When the reaction Ru(EtCp)2(g) + 19 H2(g) → Ru(s) + 14 CH4(g) is calculated with ωB97M-V with measured sublimation enthalpies (remark: this method missed its lab check), the ΔH_298K for the reaction is -12.84 eV.

We ran CCSD(T) with measured sublimation enthalpies on the reaction Ir(MeCp)(chd)(g) + 63/2 O3(g) → Ir(s) + 12 CO2(g) + 63/2 O2(g) + 15/2 H2O(g) (chd: 1,3-cyclohexadiene) and found that its ΔH_298K for the reaction is -117.00 eV.

We ran CCSD(T) with measured sublimation enthalpies and rev-vdW-DF2's formation energy of the solid on the reaction MoF6(g) + 7 SiH3Cl(g) → MoSi2(s) + 3/2 SiF4(g) + 7/2 SiCl2(g) + 21/2 H2(g) and found that its ΔH_298K for the reaction is -6.13 eV.

We ran ωB97M-V with measured sublimation enthalpies on the overall reaction Mo(CH$_2$CHCH$_2$)$_4$(g) + 6 N$_2$H$_4$(g) → Mo(s) + 12 HCN(g) + 16 H$_2$(g) (remark: this method missed its lab check) and found that its ΔH_298K for the reaction is 8.40 eV.

When the reaction TiCpCl3(g) + 2 SiCl4(g) + 8 H2(g) → TiSi2(s) + 5/2 C2H4(g) + 11 HCl(g) is calculated with CCSD(T) with measured sublimation enthalpies and rev-vdW-DF2's formation energy of the solid, the ΔH_298K for the reaction is 8.53 eV.

We ran ωB97M(2) with measured sublimation enthalpies and rev-vdW-DF2's formation energy of the solid on the deposition reaction Co(CO)$_4$ + Si$_2$H$_6$ → CoSi$_2$ + 4 CO + 3 H$_2$ (solid CoSi$_2$, all other species gaseous) (remark: the same calculation in ωB97M-V missed its lab check) and found that its ΔH_298K for the reaction is 0.97 eV.

When the reaction 3 Ir(EtCp)(cod)(g) + 5 SiH4(g) → Ir3Si5(s) + 3 cyclo[C(CHCH3)CHCHCHCH](g) + 3 CHCCCH(g) + 6 C2H2(g) + 41/2 H2(g) (cod: 1,5-cyclooctadiene) is calculated with ωB97M-V with measured sublimation enthalpies and rev-vdW-DF2's formation energy of the solid (remark: this method missed its lab check), the ΔH_298K for the reaction is 25.28 eV.

We ran CCSD(T) with measured sublimation enthalpies on the reaction RhH(PF3)4(g) + 9/4 O2(g) → Rh(s) + 4 POF3(g) + 1/2 H2O(g) and found that its ΔH_298K for the reaction is -11.92 eV.

When the deposition of NiSi$_2$(s) from Ni(CO)$_4$(g) and 2 SiH$_3$CH$_3$(g), releasing 4 CO(g), 2 H$_2$(g) and 2 CH$_4$(g) is calculated with ωB97M(2) with measured sublimation enthalpies and rev-vdW-DF2's formation energy of the solid (remark: the same calculation in ωB97M-V missed its lab check), the ΔH_298K for the reaction is 2.21 eV.